DFT results

ZnTl2F4 (space group I4/mmm), (100) surface plane, 6.2 Å film
functional: r2SCAN+SOC
E_vac − E_VBM: 6.19 eV

GaCoFe2 (space group P4/mmm), Sn substitutional on Ga (SnGa), 1 in 8
functional: DFT (PBEsol)
substitution energy: 0.93 eV

CrLi2O2F (space group P-3m1), Hg substitutional on Li (HgLi), 1 in 8
functional: DFT (PBEsol)
remark: not the ground state
total magnetic moment per cell: 12.96 Bohr magnetons
maximum atom-resolved spin moment: 2.561 Bohr magnetons

AgAuTi4 (space group P4/mmm), neutral Ag on the Ti site (AgTi) (next to 4 Ag and 8 Ti), 24-atom cell, from the pure elements
functional: DFT (PBEsol)
formation enthalpy: 0.79 eV

InN, Sb substitutional on N (SbN), 1 in 18
functional: DFT (r2SCAN)
substitution energy: 2.75 eV

In2NiY6 (space group P-62m), Ta substitutional on Y (TaY) (14-fold site), 1 in 18
functional: BLYP
electronic density of states near the Fermi level (within about 0.4 eV): 1.281 states/eV per atom

Zn2CsBO3Cl2 (space group R32)
functional: hybrid DFT (HSE06)
computed largest energy gap near the Fermi level: 5.632 eV
computed energy gap between occupied and unoccupied states: 5.632 eV

AuCs4HCl2 (space group P2/m), Se substitutional on Cl (SeCl) (site 1 of 2), 1 in 8
functional: DFT (r2SCAN)
substitution energy: 3.13 eV

Re2Mo2S5Te3 (space group Pm), neutral Te vacancy (VTe) (site 3 of 3), 48-atom cell, from the pure elements
functional: MS-B86bl
remark: doubtful: it includes the strain energy of another functional's geometry
formation enthalpy: 0.63 eV

Pb2SSe (space group I41/amd), (110) surface, 8.5 Å film
functional: HSEsol
E_vac − E_VBM: 5.06 eV

Sn2VNb4 (space group R-3m)
functional: SevenNet-0 (machine-learned potential)
heat of formation: -0.01 eV per atom

cinnabar-phase CdTe, Mo substitutional on Cd (MoCd), 1 in 12
functional: PBEsol+DMFT
largest paramagnetic-state d-shell local moment at long times: 2.134 Bohr magnetons
highest instantaneous on-site magnetic moment of the d electrons: 2.519 Bohr magnetons

rocksalt InSe (space group Fm-3m), vanadium substitutional on In, 25% V
functional: PBEsol+DMFT
largest paramagnetic-state d-shell local moment at long times: 3.108 Bohr magnetons
highest instantaneous on-site magnetic moment of the d electrons: 3.201 Bohr magnetons

Sn5Ag (space group Cmmm), (010) surface plane, 22.0 Å film
functional: DFT (PBEsol)
surface energy γ: 0.43 J/m²

Au4PdY (space group R3m), Zn substitutional on Au (ZnAu) (6-fold site), 1 in 16
functional: DFT (r2SCAN)
electronic density of states near the Fermi level (within about 0.4 eV): 0.403 states/eV per atom

Ni2Pt4Fe3 (space group C2/m), (100) surface plane, 15.7 Å film
functional: hybrid DFT (HSE06)
work function: 4.47 eV

Zn2Mg2Sr (space group I4/mmm), (100) surface plane, 13.3 Å film
functional: hybrid DFT (HSE06)
electronic density of states near the Fermi level (within about 0.2 eV): 0.544 states/eV per atom

AlNi6Te2 (space group Cm), neutral Al vacancy (VAl), 36-atom cell, from the pure elements
functional: DFT (PBEsol)
formation enthalpy: 4.13 eV

B2NP (space group Pmc21), (110) surface plane, 10.0 Å film
functional: hybrid DFT (HSE06)
mean nearest-neighbour distance: 1.631 Å
film thickness (nucleus to nucleus): 8.847 Å
shortest interatomic distance d_min: 1.411 Å

BaAgPdZn2 (space group F222)
functional: HISS
electronic density of states near the Fermi level (within about 0.4 eV): 0.373 states/eV per atom

TaHf2S4Te2 (space group P3m1), Sb substitutional on Te (SbTe) (next to 3 Ta), 1 in 8
functional: DFT (LDA)
remark: doubtful: it includes the strain energy of another functional's geometry
substitution energy: 0.76 eV

Ca5MnSe6 (space group C2/m)
functional: hybrid DFT (HSE06)
computed largest energy gap near the Fermi level: 2.833 eV
computed energy gap between occupied and unoccupied states: 2.833 eV
maximum atom-resolved spin moment: 4.701 Bohr magnetons

ordered Cu2Te0.5Se2.5 (space group Pmmn), P substitutional on Se (PSe) (next to 4 Cu), 1 in 20
functional: DFT (PBEsol)
substitution energy: 0.58 eV

W5Ti3 (space group C2/m), neutral Ti on the W site (TiW) (next to 2 Ti and 6 W), 24-atom cell, Ti-rich
functional: PET-OMat-S (machine-learned potential)
formation enthalpy: 0.08 eV